Computed values

compound & space group & system & method & remark & result \\
\hline
trigonal Ag$_{8}$CuSn$_{3}$ & No. 156 & - & r²SCAN+D3(BJ) & - & lattice parameter a 3.032 Å; lattice parameter c 28.48 Å; density ρ 9.395 g/cm^3; average nearest-neighbor distance 2.842 Å; shortest Cu nearest-neighbour distance 2.629 Å; longest Cu–X distance (X = first-shell neighbor) 2.636 Å \\
tetragonal FeRh$_{4}$AuGa$_{2}$ & No. 123 & -1.5% isotropic strain within the (001) plane & DFT-PBEsol & - & magnetic moment 0.51 Bohr magnetons per atom \\
tetragonal CaAl$_{2}$Te$_{4}$ & No. 97 & +3% biaxial strain in (110), no Poisson relaxation & hybrid DFT (HSE06) & - & average electron effective mass 0.30 m_0 \\
FeCuAs2O6 & R3 & - & PET-OMat-S (machine-learned potential) & - & bulk modulus B 57 GPa \\
orthorhombic ordered Cs$_{2}$Sr$_{0.5}$Ca$_{0.5}$MgBi$_{2}$ & No. 40 & - & SevenNet-0 (machine-learned potential) & doubtful: it relaxed to a cell whose proportions differ from the given one's by over 8% & heat of formation -0.58 eV atom⁻¹ \\
Al5PAs4 & R-3m & - & WC & - & N(E) within ~0.2 eV of E$_{F}$ 0.348 states/eV per atom \\
monoclinic CaZrP$_{2}$O$_{8}$ & No. 12 & - & hybrid DFT (HSE06) & - & avg. NN distance at the Ca site (6 neighbors) 2.460 Å \\
hexagonal HfCr$_{6}$P$_{4}$ & No. 187 & - & DFT-PBEsol & - & N(E) within ~0.4 eV of E$_{F}$ 1.049 states/eV per atom; G$_{Hill}$ 100.7 GPa; isotropic Young's modulus in the Voigt–Reuss–Hill (VRH) scheme 264.8 GPa; elastic modulus C$_{11}$ 368.4 GPa; elastic modulus C$_{12}$ 199.8 GPa; elastic modulus C$_{13}$ 178.6 GPa \\
tetragonal ScFeBC & No. 129 & - & MACE-MPA-0 (machine-learned potential) & - & mean atomic volume 10.9 Å³/atom \\
rhombohedral ordered PbS$_{0.5}$Te$_{0.5}$ & No. 166 & R$\bar{3}$m-type order, 38% pairs of dissimilar atoms & hybrid DFT (HSE06) & - & E$_{rel}$ (reference: R$\bar{3}$m ordering, 25% unlike pairs) -0.161 meV per atom \\
monoclinic ordered Al$_{0.5}$Ga$_{0.5}$Te & No. 8 & +3% isotropic strain within the (001) plane & HSE06+D3 & - & mean atomic volume 32.7 Å³/atom \\
C2N2S3 & Pnma & at 2 GPa & rev-vdW-DF2 & - & m$_{h}$* (harmonic average over directions) 2.277 m_0 \\
trigonal Ba$_{2}$CoZnO$_{2}$S$_{2}$ & No. 156 & - & DFT (r2SCAN) & - & photon energy at which the absorption coefficient reaches 10 μm⁻¹ 3.220 eV; reflectance at 589 nm 16.03 %; refractive index at 589 nm 2.320; k at 589 nm 0.167; refractive index at 193 nm 2.239; k at 193 nm 1.003 \\
matlockite-type GdOCl & - & under uniaxial strain of +3% in the [001] direction & DFT-PBEsol & - & highest spin magnetic moment among all atomic sites 6.780 Bohr magnetons; E(ε) − E(0) 2.239 meV per atom; applied uniaxial stress (σ > 0 for tension) 1.446 GPa \\
orthorhombic Ca$_{2}$Co$_{2}$Cu & No. 71 & - & DFT-PBEsol & - & bulk modulus B 70 GPa \\
monoclinic BaPd$_{2}$S$_{4}$ & No. 11 & - & hybrid DFT (HSE06) & - & theoretical VBM–CBM gap 1.73 eV \\
trigonal Si$_{2}$Te$_{3}$ & No. 162 & - & rev-vdW-DF2 & - & N(E) within ~0.2 eV of E$_{F}$ 0.356 states/eV per atom \\
ScIr2Ga & Fm-3m & - & PET-MAD-S 1.6 (machine-learned potential) & - & G$_{Hill}$ 95.86 GPa; isotropic Young's modulus in the Voigt–Reuss–Hill (VRH) scheme 248.0 GPa; elastic modulus C$_{11}$ 303.8 GPa; elastic modulus C$_{12}$ 148.2 GPa; elastic modulus C$_{44}$ 110.2 GPa; Hill-averaged Poisson ratio 0.293 \\
BaPdP & P63/mmc & - & hybrid DFT (HSE06) & - & theoretical VBM–CBM gap 0.00 eV \\
orthorhombic CuAg & No. 51 & - & DFT-PBEsol & - & heat of formation 0.10 eV atom⁻¹ \\
Y2NOCl & P3m1 & - & DFT-PBEsol & - & density ρ 4.702 g/cm^3; average nearest-neighbor distance 2.363 Å; lattice parameter a 3.800 Å; lattice parameter c 6.871 Å; avg. NN distance at the Y site (4 neighbors) 2.234 Å \\
trigonal Mn$_{2}$Rh$_{3}$As & No. 164 & - & DFT (r2SCAN) & - & N(E) within ~0.2 eV of E$_{F}$ 0.305 states/eV per atom; degree of spin polarisation around E$_{F}$ 87.87 %; highest spin magnetic moment among all atomic sites 3.876 Bohr magnetons \\
orthorhombic Ag$_{6}$InGe & No. 69 & - & SevenNet-0 (machine-learned potential) & - & G$_{Hill}$ 10.16 GPa; isotropic Young's modulus in the Voigt–Reuss–Hill (VRH) scheme 29.32 GPa; Hill-averaged Poisson ratio 0.442; longitudinal wave speed c$_{L}$ in a polycrystal 3.263 km/s; shear sound speed (polycrystalline) 1.049 km/s; θ$_{D}$^el 133.8 K \\
CaIrIn2 & Cmcm & on the lattice of SrIrIn2 & DFT-PBEsol & - & N(E) within ~0.2 eV of E$_{F}$ 0.529 states/eV per atom \\